Computed values

low-density amorphous InGaZnO$_4$ (5.24 g/cm³), O atom (neighbours Ga at 1.82 Å (which has 3 O), Zn at 1.86 Å (3 O), In at 2.26 Å (5 O); 2.61 Å from the defect) at an O vacancy (charge +1; the missing O was bonded to 2 Ga and 2 Zn; nearest metals Ga at 1.7 Å, Ga at 1.9 Å, Zn at 2.5 Å, Zn at 3.3 Å and Zn at 3.7 Å) by HSE06 on r2SCAN geometries (remark: a learned potential made the glass; this form is never the stable one in HSE06) => s-projected atomic spin population (PAW sphere) 0.004 electrons, p spin population ρ$_p$ inside the atom's PAW sphere 0.055 electrons